When the (001) surface of rock-salt LuBi (6.1 Å thick layer) is calculated with DFT-PBEsol (remark: doubtful), the average DOS within approximately ±0.2 eV of the Fermi level is 0.119 states/eV per atom.

We ran DFT-PBEsol on a slab model of the (001) surface of ThN (approximately 13 Å thick, with Y on the outermost Th sites) and found that its average DOS within approximately ±0.2 eV of the Fermi level is 0.218 states/eV per atom.

We ran DFT-PBEsol on hexagonal Pd$_2$Si and found that its average DOS within approximately ±0.2 eV of the Fermi level is 0.197 states/eV per atom.

We ran DFT-PBE on the (11-20) surface of WC-type TaC (P-6m2) (7.6 Å film) (remark: doubtful) and found that its average DOS within approximately ±0.2 eV of the Fermi level is 0.364 states/eV per atom.

When a (100) film of Ni2GeSi (about 9 Å thick, with V for the outermost Ge) is calculated with DFT-r2SCAN, the average DOS within approximately ±0.2 eV of the Fermi level is 0.437 states/eV per atom, the spin polarisation near the Fermi level is 31.86 % and the largest atomic spin magnetic moment is 2.009 μ_B.

When ScVB2 (Pmn21) is calculated with DFT-PBEsol, the average DOS within approximately ±0.2 eV of the Fermi level is 0.661 states/eV per atom.

We ran DFT (LDA) on a two-dimensional structure of monoclinic ZrSnSe$_4$ (No. 10) (1L) and found that its average DOS within approximately ±0.2 eV of the Fermi level is 0.216 states/eV per atom.

We ran DFT-PBEsol on the (001) surface of TiN (10.5 Å thick layer) and found that its average DOS within approximately ±0.2 eV of the Fermi level is 0.417 states/eV per atom.

We ran DFT-PBEsol on the (100) surface of Pd2SnGe (Pmn21) (7.1 Å film) (remark: doubtful) and found that its average DOS within approximately ±0.2 eV of the Fermi level is 0.424 states/eV per atom.

We ran DFT-r2SCAN on the (110) surface of cubic NiH (No. 225) (6.5 Å thick layer) and found that its average DOS within approximately ±0.2 eV of the Fermi level is 0.608 states/eV per atom.

When the (11$\bar{2}$0) surface of hexagonal WMo$_2$C$_3$ (No. 187) (8.6 Å thick layer) is calculated with DFT-r2SCAN, the average DOS within approximately ±0.2 eV of the Fermi level is 0.383 states/eV per atom.

Measurements on Fe0.5Ni0.5 (alloy, Fm-3m) find an ordered moment of 2.54 μB (single crystal, for Fe, 300 K, disordered, neutron scattering). We ran DFT-PBEsol on L10 NiFe (P4/mmm) and found that its average DOS within approximately ±0.2 eV of the Fermi level is 0.636 states/eV per atom, its mean Fermi velocity ⟨v$_F$⟩ is 4.565 10⁵ m/s, its spin polarisation near the Fermi level is -31.71 % and its largest atomic spin magnetic moment is 2.533 μ_B.

When the (010) surface of orthorhombic HfMoSi (No. 62) (6.9 Å thick layer) is calculated with DFT-PBE, the average DOS within approximately ±0.2 eV of the Fermi level is 0.584 states/eV per atom.

We ran DFT-PBE on a slab model of the (11$\bar{2}$0) surface of NbN (approximately 9 Å thick, with Zr on the outermost Nb sites) and found that its average DOS within approximately ±0.2 eV of the Fermi level is 0.539 states/eV per atom.

When a two-dimensional structure of trigonal HfSeTe (No. 156) (number of layers: 3) is calculated with optB88-vdW, the average DOS within approximately ±0.2 eV of the Fermi level is 0.190 states/eV per atom.

When the (100) surface of monoclinic Zr$_4$TiC$_5$ (No. 12) (4.7 Å thick layer) is calculated with DFT-r2SCAN, the average DOS within approximately ±0.2 eV of the Fermi level is 0.925 states/eV per atom.